Ba2FeSbSe5 (space group Pnma); r²SCAN+rVV10; ⟨q_Bader⟩(Ba): 1.48 e; ⟨q_Bader⟩(Fe): 0.97 e; ⟨q_Bader⟩(Sb): 1.01 e; ⟨q_Bader⟩(Se): -0.99 e
cubic ScRbFr2At6 (space group No. 225); r²SCAN+rVV10; ⟨q_Bader⟩(Fr): 0.86 e; ⟨q_Bader⟩(Rb): 0.77 e; ⟨q_Bader⟩(Sc): 1.75 e; ⟨q_Bader⟩(At): -0.71 e
monoclinic Rh2Ge3 (space group No. 12); DFT (r2SCAN); ⟨q_Bader⟩(Rh): -0.51 e; ⟨q_Bader⟩(Ge): 0.34 e
monoclinic NpAcLiO5 (space group No. 15); r²SCAN+U; ⟨q_Bader⟩(Li): 0.90 e; ⟨q_Bader⟩(Ac): 2.34 e; ⟨q_Bader⟩(Np): 2.81 e; ⟨q_Bader⟩(O): -1.21 e